Calculations on InSbTe2 [Cm, #8] with PET-OMAD-S (machine-learned potential) yield a largest normal-mode wavenumber at the simulation cell's Brillouin-zone center of 142.0 cm⁻¹.
Calculations on LuSF [Cmcm, #63] with r²SCAN yield a largest normal-mode wavenumber at the simulation cell's Brillouin-zone center of 420.9 cm⁻¹.
With GGA-PBEsol, we obtain for HfSnO4 [Cmmm, #65] (superlattice with a 1 + 1 repeat) a largest normal-mode wavenumber at the simulation cell's Brillouin-zone center of 761.6 cm⁻¹.
With r²SCAN, we obtain for BaAl2B2O7 [R32, #155] a largest normal-mode wavenumber at the simulation cell's Brillouin-zone center of 1294 cm⁻¹.
With HSE, we obtain for Li2ThGeSeS3 [Pm, #6] a largest normal-mode wavenumber at the simulation cell's Brillouin-zone center of 324.0 cm⁻¹.
Calculations on zinc selenide (ZnSe) [P42/mnm, #136] with SevenNet-0 (machine-learned potential) yield a largest normal-mode wavenumber at the simulation cell's Brillouin-zone center of 209.4 cm⁻¹.
With HSE, we obtain for Rb2LiAgThO4 [Cm, #8] a largest normal-mode wavenumber at the simulation cell's Brillouin-zone center of 616.1 cm⁻¹.
With r²SCAN, we obtain for ordered Ta0.25Nb0.75CoSi [P-43m, #215] a largest normal-mode wavenumber at the simulation cell's Brillouin-zone center of 384.7 cm⁻¹ and an alloy formation enthalpy from the F-43m parent compounds NbCoSi and TaCoSi of -0.157 meV per atom.
Calculations on BaSrSnS4 [Ama2, #40] with r²SCAN yield a largest normal-mode wavenumber at the simulation cell's Brillouin-zone center of 355.8 cm⁻¹ and an alloy formation enthalpy from the Ama2 parent compounds Sr2SnS4 and Ba2SnS4 of -2.844 meV per atom.
With r²SCAN, we obtain for LaYCu2O6 [R32, #155] a largest normal-mode wavenumber at the simulation cell's Brillouin-zone center of 602.5 cm⁻¹.
Calculations on Cd3SeSTe [C2221, #20] with HSE yield a largest normal-mode wavenumber at the simulation cell's Brillouin-zone center of 262.4 cm⁻¹ and an alloy formation enthalpy from the I-4m2 parent compounds Cd3Se2Te and Cd3S2Te of 0.672 meV per atom.
With SevenNet-0+D3(BJ) (machine-learned potential), we obtain for copper diselenite (CuSe2O5) [C2/c, #15] (remark: not the ground state) a largest normal-mode wavenumber at the simulation cell's Brillouin-zone center of 727.4 cm⁻¹.
Calculations on GeSe2 [P-3m1] with r²SCAN yield a largest normal-mode wavenumber at the simulation cell's Brillouin-zone center of 295.9 cm⁻¹.
With r²SCAN, we obtain for Cu2CoCrO4 [C2/m] (-1.2% biaxial strain in the (001) plane) (remark: doubtful: the result may have an error that comes from the set-up or the analysis) a largest normal-mode wavenumber at the simulation cell's Brillouin-zone center of 833.1 cm⁻¹.
With HSE, we obtain for Cs2PbClI4Br [I4mm] a largest normal-mode wavenumber at the simulation cell's Brillouin-zone center of 222.5 cm⁻¹.
Calculations on Ti3MoCo2 [P4/mmm] with HSE (remark: doubtful: the k-mesh, or the interpolation on it, may be too coarse) yield a largest normal-mode wavenumber at the simulation cell's Brillouin-zone center of 307.7 cm⁻¹.
Calculations on ZnInPTe [R3m, #160] with r²SCAN yield a largest normal-mode wavenumber at the simulation cell's Brillouin-zone center of 335.7 cm⁻¹.
With r²SCAN, we obtain for FrRb3TeSe [I212121] a largest normal-mode wavenumber at the simulation cell's Brillouin-zone center of 97.70 cm⁻¹ and an alloy formation enthalpy from the P-4m2 parent compounds FrRb3Te2 and FrRb3Se2 of 5.505 meV per atom.
Calculations on Te4As3PI4 [P3m1] with HSE06+D3 yield a largest normal-mode wavenumber at the simulation cell's Brillouin-zone center of 270.7 cm⁻¹ and an alloy formation enthalpy from the P3m1 parent compounds TeAsI and TePI of -2.140 meV per atom.
Calculations on Sr2CaS3 [P-3m1, #164] with r²SCAN yield a largest normal-mode wavenumber at the simulation cell's Brillouin-zone center of 293.1 cm⁻¹.
With GGA-PBEsol, we obtain for NaTlSe2S [Cm, #8] a largest normal-mode wavenumber at the simulation cell's Brillouin-zone center of 319.9 cm⁻¹ and an alloy formation enthalpy from the Cm parent compounds NaTlS3 and NaTlSe3 of 32.75 meV per atom.
Calculations on Zn5NiV4O16 [C2/m, #12] with HSE yield a largest normal-mode wavenumber at the simulation cell's Brillouin-zone center of 926.3 cm⁻¹, a largest local spin magnetic moment μ_spin of 1.743 μB and an alloy formation enthalpy from the Cmce parent compounds Zn3V2O8 and Ni3V2O8 of 1.061 meV per atom.
With BEEF-vdW, we obtain for Ba2TlTaO6 [Fm-3m, #225] a largest normal-mode wavenumber at the simulation cell's Brillouin-zone center of 763.6 cm⁻¹.
With HSE, we obtain for ordered In0.75Al0.25As0.5P0.5 [Pmm2, #25] a largest normal-mode wavenumber at the simulation cell's Brillouin-zone center of 398.2 cm⁻¹ and an alloy formation enthalpy from the Pmm2 parent compounds In3AlP4 and In3AlAs4 of 5.058 meV per atom.
With PET-MAD-S 1.6+D3(BJ) (machine-learned potential), we obtain for HgGaSeI [P3m1, #156] a largest normal-mode wavenumber at the simulation cell's Brillouin-zone center of 260.4 cm⁻¹.
With GGA-PBEsol, we obtain for MnZnCl2 [C2/m, #12] (constrained to the MnHgCl2 lattice) a largest normal-mode wavenumber at the simulation cell's Brillouin-zone center of 256.3 cm⁻¹ and a largest local spin magnetic moment μ_spin of 4.390 μB.
With MACE-MPA-0 (machine-learned potential), we obtain for IrSbTe [Pmn21, #31] a largest normal-mode wavenumber at the simulation cell's Brillouin-zone center of 203.9 cm⁻¹.
Calculations on Lu2ZrP3 [I4/mmm, #139] with PET-OMat-S (machine-learned potential) yield a largest normal-mode wavenumber at the simulation cell's Brillouin-zone center of 313.7 cm⁻¹.
With r²SCAN, we obtain for Na2ZnSnSeS3 [Cm] a largest normal-mode wavenumber at the simulation cell's Brillouin-zone center of 336.4 cm⁻¹ and an alloy formation enthalpy from the I-42m parent compounds Na2ZnSnS4 and Na2ZnSnSe4 of 2.398 meV per atom.
With optPBE-vdW, we obtain for cubic BaZrO3 [Pm-3m] a largest normal-mode wavenumber at the simulation cell's Brillouin-zone center of 775.4 cm⁻¹.
Calculations on SiO2 [C2/m] with r²SCAN yield a largest normal-mode wavenumber at the simulation cell's Brillouin-zone center of 990.5 cm⁻¹.
Calculations on TiIr2Sn [I4/mmm] with PET-MAD-S 1.6 (machine-learned potential) yield a largest normal-mode wavenumber at the simulation cell's Brillouin-zone center of 297.1 cm⁻¹.